Cmce Ga(100) grown on I4/mmm TiAl3(101) was studied in r2SCAN+rVV10, where its work of separation equals 2.69 J/m^2, its minimum distance across the interface d_min equals 2.63 Å and its Φ(film) − Φ(substrate) equals 0.13 eV.